Simulation summary

Task: estimate the HSE06 result for FeRh2Pd (P4/mmm).
Answer: computed energy band gap 0.0 eV